{"formula": "gaseous ZnMe(SH)", "case": "name: methyl(sulfanyl)zinc", "xc": "binary-encounter-Bethe (BEB) theory on Hartree-Fock orbitals with an ωB97M-V threshold", "remark": "not checked against measurements", "total cross section for ionization by electron impact at 70 eV [Å²]": 9.88, "total cross section for ionization by electron impact at 100 eV [Å²]": 9.51, "total cross section for ionization by electron impact at 200 eV [Å²]": 7.59, "total cross section for ionization by electron impact at 500 eV [Å²]": 4.64, "total cross section for ionization by electron impact at 1000 eV [Å²]": 2.90}
{"formula": "am-InGaZnO4", "case": "Zn atom (bonded to 4 O; 3.72 Å from the defect) at interstitial H (charge -1; as H on metal; nearest metals Zn at 1.7 Å, Zn at 1.7 Å, Zn at 2.6 Å, Zn at 2.8 Å and Zn at 3.3 Å)", "xc": "r²SCAN", "remark": "such values missed their lab check; a learned potential made the glass; usually not the lowest form at this charge; includes a lasting rearrangement of the glass", "QCC C_Q for Zn-67 [MHz]": 33.5, "EFG asymmetry parameter η": 0.69}
{"formula": "polar orthorhombic (Pca21) Hf0.5Zr0.5O2 with Bi on 12.5% of the cation sites and compensating vacancies on 3.12% of the O sites", "case": "stress-free, one quasi-random Hf14Zr14Bi4O62 cell, single domain, axis 1 the long one and 3 along the polarization as counted from fluorite", "xc": "r2SCAN+rVV10", "remark": "not checked against measurements", "piezoelectric tensor element e33 [C/m2]": -1.68, "piezoelectric tensor element e31 [C/m2]": -1.80, "piezoelectric tensor element e32 [C/m2]": -1.82, "piezoelectric tensor element e15 [C/m2]": -0.45, "piezoelectric tensor element e24 [C/m2]": 0.65}
{"formula": "reaction AuCl(NH3)(g) + e⁻ → Au(NH3)⁻(g, weakly bound fragment complex) + Cl(g)", "xc": "CCSD(T)//ωB97X-D3(BJ)", "remark": "not checked against measurements", "thermochemical threshold at 0 K [eV]": 2.31}